Task: estimate the r2SCAN+rVV10 result for a free-standing Hf$_{0.5}$Zr$_{0.5}$O$_{2}$ slab (parent phase: polar orthorhombic Pca21, orientation: (011), cation layers: 7) (polarization along the c axis, alternating Hf/Zr layers, bare surfaces) (remark: not checked against measurements; includes the effect of the field from its faces' net charge; it may have no barrier to the lower form; only metastable).
Answer: slab energy in excess of the bulk crystal divided by the total area of both surfaces 2.040 J/m^2, ΔE$_{tot}$ w.r.t. the bulk P21/c phase 720.3 meV per cation and ΔE above the lowest-energy configuration found for the same film 45 meV per cation

Task: estimate the DFT-PBEsol result for Ag on W's site at the 1/2⟨111⟩ screw dislocation in W (Im-3m) (Burgers vector 1/2⟨111⟩, line along ⟨111⟩, one defect per 8.2 Å of line) (remark: the same calculation in r2SCAN missed its lab check).
Answer: segregation energy to the dislocation, sign chosen so that positive means attraction 1.04 eV

Q: What does r2SCAN on HSE06 geometries give for a complex of an aluminum dopant on a zinc site and a missing zinc atom in indium gallium zinc oxide (InGaZnO$_{4}$) (No. 10) (Ga and Zn ordered in rows, charge 0, spin 1/2, about C1 symmetry, nucleus: O with 1 Ga at 1.90 Å and 1 Zn at 2.00 Å, with the most spin) (remark: this charge is never the stable one; in a test radical the isotropic part was over 25% off the all-electron value)?
A: The isotropic ¹⁷O HFCC is -88.5 MHz and the axial component of the ¹⁷O hyperfine tensor, (A∥ − A$_{iso}$)/2 is -111 MHz.

Task: estimate the one-shot HSE06 on r2SCAN+rVV10 orbitals and geometries result for a free-standing ($\bar{1}$11) slab of monoclinic (P21/c) ZrO$_{2}$ with 6 cation layers (bare, doped with 1 Al for Zr and 1 interstitial H per 44 Å² cell, dopants in the outermost cation layer) (remark: not checked against measurements; the k-mesh can miss a band edge).
Answer: ionisation potential of the dopant-side surface 7.39 eV, ionization energy (IE) on the side opposite the dopants 7.60 eV, χ (dopant-side surface) 2.27 eV, E$_{vac}$ − E$_{CBM}$ at the far surface 2.48 eV and calculated VBM–CBM gap (counting any surface states) 5.12 eV

Task: estimate the r2SCAN+rVV10 result for free-standing monolayer h-BN with a four-atom hole (one N and its three neighbours) whose 6 rim atoms each carry one H, plus one adsorbed K atom (at its adsorption site).
Answer: Bader effective charge of K, positive for electron loss 0.22 e, Hirshfeld-partitioned spin magnetization on K 0.68 μ_B, net spin magnetization 1 μ_B, minimum K–N separation 3.21 Å and minimum K–B separation 3.39 Å

Task: estimate the PBEsol ΔSCF on r2SCAN+rVV10 geometries result for a surface Ni atom (bonded to 5 Si, and to Ta of the adsorbate; 0.2 Å below the adsorbate-free surface's top heavy atom) beside reacted TaCl5 (split into Cl3Ta (on Ni and Si) and 2 × Cl (on Si)) on clean NiSi(010) (Pnma setting, b the shortest axis) (adsorbed at a surface density of 0.89 × 10¹⁴ per cm²) (remark: its lab check passed, but had no case like this; the thin slab distorts; the surface is metastable, as it has a lower form; other products may be lower).
Answer: Ni 2p3/2 CLS relative to the substrate component -0.15 eV

Task: estimate the ωB97X-D3(BJ) result for the transition state of the gas-phase oxygen transfer MoO2Br2 + CO → MoOBr2 + CO2 (triplet PES).
Answer: unsigned imaginary frequency ν$_{i}$ 465 1/cm, molybdenum–carbon interatomic distance for the additional bond joining the reactants 2.25 Å, Mayer bond order of the extra molybdenum–carbon bond connecting the two reactant fragments 0.34, Hirshfeld charge of the first reactant fragment -0.18 e and summed atomic spin populations Σρ_spin of the reactant 1 fragment 1.76

Task: estimate the transition-state theory on HSE06-D3(BJ)//r2SCAN+rVV10 result for the etch step (*Si)2(*SiF)SiF + HF(g) → (*Si)2SiF2 + *SiHF (HF breaking the Si-Si dimer bond; biaxially strained by +2%) on fluorine-passivated Si(100)-2×1 surface with one fluorine atom on each dimer atom (simulation cell of 1.23 nm²) (remark: r2SCAN+rVV10 missed its lab check on barriers).
Answer: base-10 logarithm of the reaction rate in s⁻¹ per unoccupied site, starting from the gaseous reactant at 1 Torr and 25 °C -17.6, base-10 logarithm of the reaction rate in s⁻¹ per unoccupied site, starting from the gaseous reactant at 1 Torr and 250 °C -8.7, base-10 logarithm of the reaction rate in s⁻¹ per unoccupied site, starting from the gaseous reactant at 1 Torr and 600 °C -3.8, log10 k (k in s⁻¹, reaction from the adsorbed state, 25 °C) -11.3 and log10 k (k in s⁻¹, reaction from the adsorbed state, 250 °C) -1.1

Q: What does r2SCAN+rVV10 give for the band of the symmetric C-H stretch of CH3 bonded to C (6 modes per cell) at the reacting site after the step O-H* + Mo(NtBu)2(NMe2)2 → O-Mo(NtBu)2(NMe2)* + HNMe2 on (101)-oriented alpha-cristobalite SiO$_{2}$ with 4.9 Q3 Si-OH surface sites per nm² (in-plane cell area of 1.6 nm²) (remark: the product may have lower forms)?
A: The d$_{avg}$ of the bonds involved in the stretching mode is 1.093 Å and the interatomic force constant along the bond axis, from the Cartesian Hessian is 29.8 eV/Å².

Task: estimate the LAK result for NiMgGe (No. 62) (r²SCAN geometry, b < a < c setting).
Answer: Sharvin conductance per unit area through the (001) plane 0.485 ×10¹⁵ S/m², Sharvin conductance per unit area through the (100) plane 0.406 ×10¹⁵ S/m², Sharvin conductance per unit area through the (010) plane 0.641 ×10¹⁵ S/m², Sharvin conductance per unit area through the (110) plane 0.587 ×10¹⁵ S/m², Sharvin conductance per unit area through the (101) plane 0.467 ×10¹⁵ S/m² and Sharvin conductance per unit area through the (011) plane 0.625 ×10¹⁵ S/m²

Q: What does r2SCAN+rVV10 give for bis(cyclopentadienyl)ruthenium adsorbed on a full inhibitor layer of (dimethylamino)trimethylsilane (bound by SiMe3(NMe2) → SiC5H14N* + ½ H2; 1.9 per nm²), less one molecule per cell, on bare Ru(0001) (1.57 nm² cell)?
A: The closest approach of the molecule's C to any surface Ru atom is 2.45 Å, the z(Ru, precursor) − z(top heavy atom, undisturbed layer) is -0.3 Å and the Bader net charge of the adsorbate is -0.04 e.

Task: estimate the rev-vdW-DF2 result for the surface reaction AlH(CH3)2I(ads) + TiI3(ads) → Al(CH3)2I(ads) + TiHI3(ads) on Al-terminated Al3Ti(110) (remark: this method missed its lab check; a bond is so stretched that an adsorbate may be little more than its pieces; the saddle is only one stage's, and another may be higher; the barrier may be far too high, as the path may not begin at the reactant's lowest pose; DFT didn't follow the whole path).
Answer: activation energy relative to the separately adsorbed reactants 0.56 eV

Q: What does ωB97M-V//ωB97X-D3(BJ) give for the breakup of the free negative ion AsF$_{2}$⁻ into AsF and F⁻ fragments (remark: not checked against measurements)?
A: The 0 K dissociation energy is 2.40 eV.

Task: estimate the scalar-relativistic PBE0 result for a single gas-phase pair of neutral C and Ca atoms (state: lowest found, energy reference: free atoms) (remark: not checked against measurements).
Answer: potential energy of interaction with the atoms 0.1 Å apart 8946.8 eV, potential energy of interaction with the atoms 0.125 Å apart 6293.7 eV, potential energy of interaction with the atoms 0.15 Å apart 4658.2 eV, potential energy of interaction with the atoms 0.2 Å apart 2781.4 eV, potential energy of interaction with the atoms 0.25 Å apart 1765.6 eV and potential energy of interaction with the atoms 0.3 Å apart 1171.9 eV

Q: What does HSE06 on r2SCAN geometries give for an In atom (bonded to 4 O; to 5 O without the defect; 1.93 Å from the defect) at an O vacancy (charge 0; the missing O was bonded to 3 In and 1 Zn; nearest metals In at 1.7 Å, In at 1.9 Å, Zn at 2.2 Å, In at 2.7 Å and In at 3.5 Å) in a-InGaZnO (In:Ga:Zn = 5:1:3) (remark: such values missed their lab check, which had only other elements; a learned potential made the glass)?
A: The nuclear quadrupole interaction constant C_Q(¹¹⁵In) is 224 MHz.

Q: What does RPBE//r2SCAN+rVV10 give for the reaction H* + H* → H2(g) (recombinative desorption) at the two atoms of one dimer (Si-H and Si-H) on H-covered 2×1 Si$_{0.75}$Ge$_{0.25}$(001) surface (A = 2.41 nm² per surface cell) (remark: r2SCAN+rVV10 missed its lab check on barriers; one random arrangement of the alloy)?
A: The activation energy is 2.52 eV and the reverse barrier from the adsorbed products is 0.70 eV.